Calculated properties

Task: estimate the DFT (PBEsol) result for ordered Cd0.5Hg0.5Te (Pmn21).
Answer: volume 36.4 Å3/atom

In experiments on bulk La2Ti2O7 (P21), the optical gap is 4.0 eV.
Q: What does HISS give for a (110)-oriented surface of lanthanum titanium oxide La2Ti2O7 (C2/m) (11.6 Å film)?
A: The theoretical minimum direct band gap is 6.150 eV.

Q: What does DFT (PBEsol) give for a (010) film of TiRh2 (about 12 Å thick, with Ta for the outermost Ti)?
A: The density of states within about 0.2 eV of the Fermi energy is 0.568 states/eV per atom.

Task: estimate the DFT (PBEsol) result for the Co_{Pt} defect (site 3 of 4) in intermetallic Ti2Pt9Pd (P4/mmm) (1 in 18).
Answer: density of states within about 0.4 eV of the Fermi energy 0.777 states/eV per atom, near-E_F spin polarization -5.73 % and largest on-site spin moment 1.318 μ_B

Q: What does DFT (PBEsol) give for a (010)-oriented surface of gadolinium niobium oxide GdNbO4 (P2/c) (10.9 Å film)?
A: The specific surface energy is 1.37 J/m2.

Q: What does r2SCAN-L give for BaRhIrSn2 (P4/nmm) (remark: doubtful: it includes the strain energy of another functional's geometry)?
A: The formation energy is -0.57 eV per atom.

Task: estimate the BEEF-vdW result for a (11-20)-oriented surface of yttrium scandium selenide YScSe2 (R3m) (3.8 Å film).
Answer: theoretical band gap 0.00 eV

Q: What does vdW-DF-cx give for Cu2MnSiSe4 (I-42m)?
A: The largest on-site spin moment is 4.521 μ_B.